DFT results

| formula | space group | case | method | remark | result |
|---|---|---|---|---|---|
| an extra Zn atom in hydrogenated amorphous silicon carbonitride (SiCN:H) with 39% H | - | charge +1, mean over cells' lowest sites | DFT-r2SCAN | the glass is a bond-switching model | net atomic charge of Zn from Bader analysis 0.57 e; total spin moment of the cell 1 μ_B |
| extra Zn atom in ordinary-density amorphous SiO₂ built by bond switching | - | charge 0, mean over cells' lowest sites | DFT-r2SCAN | the glass is a bond-switching model | net atomic charge of Zn from Bader analysis 0.08 e; total spin moment of the cell 0 μ_B |
| O1 Zn1 | - | (F_O + v_O) complex, charge +1 | DFT-r2SCAN | - | Bader charge of one Zn atom 1.2 Å from the defect center 0.81 e; Bader charge of one Zn atom 2.3 Å from the defect center 1.27 e; Zn Bader charge averaged over 2 atoms located 2.4 Å from the center of the defect 0.99 e; O Bader charge averaged over 4 atoms located 2.7 Å from the center of the defect -1.27 e; Bader charge on a single Zn atom at 3.3 Å from the defect centre, the lower of 2 distinct values there 1.04 e; average Bader charge of 2 Zn atoms 3.3 Å from the defect center (higher-valued of 2 types at that distance) 1.28 e |
| InN | P63mc | Zn on In's site at the I2 stacking fault on (0001), charge -1 | DFT-r2SCAN | - | QTAIM charge of Zn in the site adjacent to the fault plane 1.11 e; nearest-neighbour distance of Zn at the site closest to the fault plane 2.078 angstrom; Q_Bader(Zn), far from the fault 1.12 e; shortest bond length of Zn in the bulk-like region away from the fault 2.077 angstrom |
| InGaZnO4 | P2/m | Hg on Ga's site, Ga and Zn ordered in rows, charge -1, atom: Zn with 5 O at 1.99 to 2.12 Å, 3.2 Å from the defect | DFT-r2SCAN | - | ground-state Bader charge of Zn 1.34 e; change in Zn Bader charge relative to the perfect crystal 0.01 e |
| Ni1 Si1 | Pnma, #62 | Zn diffusion via vacancies, on Si's site, paired with a vacancy of Si, axes b < a < c | DFT-r2SCAN | - | QB(Zn, TS) from Bader charge analysis 0.32 e; magnetic moment of Zn at the transition state 0.0 μ_B; transition-state relaxation volume 0.4 Å^3; minimum Zn-Ni distance at the transition state 2.35 angstrom; minimum Zn-Si distance at the transition state 2.51 angstrom |
| an extra Zn atom in phosphosilicate glass with one P to eight Si | - | charge +2, mean over cells' lowest sites | DFT-r2SCAN | the glass is a bond-switching model | net atomic charge of Zn from Bader analysis 1.43 e; total spin moment of the cell 0 μ_B |
| Mo | Im3̄m, #229 | Zn_Mo at the unstable stacking fault along the 1/2[111̄] slip path on (112) | DFT-r2SCAN | - | QTAIM charge of Zn in the site adjacent to the fault plane -0.25 e; nearest-neighbour distance of Zn at the site closest to the fault plane 2.674 angstrom; Q_Bader(Zn), far from the fault -0.15 e; shortest bond length of Zn in the bulk-like region away from the fault 2.756 angstrom; relaxation volume Ω_rel in the bulk-like region distant from the fault -1.6 Å^3 |
| single Zn atom on freestanding GaS monolayer with one S vacancy in the top S layer | - | where it lands from below | r2SCAN+rVV10 | - | net atomic charge of Zn from Bader analysis 0.03 e; Hirshfeld magnetic moment of Zn 0.00 μ_B; total spin moment of the cell 0 μ_B; shortest zinc–sulfur distance 3.71 angstrom |
| single Zn atom on suspended 1H-MoS₂ monolayer with three S-column vacancies surrounding a single ring | - | where it lands | r2SCAN+rVV10 | - | net atomic charge of Zn from Bader analysis 0.13 e; Hirshfeld magnetic moment of Zn 0.00 μ_B; total spin moment of the cell 0 μ_B; shortest zinc–molybdenum distance 2.56 angstrom |
| Al3 Ti1 | I4/mmm, #139 | Zn diffusion via vacancies, on Al's site, paired with a vacancy of Al | DFT-r2SCAN | - | zinc Bader net charge in the minimum-energy state -1.05 e; magnetic moment of the zinc atom in the minimum-energy configuration 0.0 μ_B; defect relaxation volume in the ground state -3.5 Å^3; shortest Zn–Al interatomic distance in the most stable configuration 2.66 angstrom; shortest Zn–Ti interatomic distance in the most stable configuration 2.81 angstrom |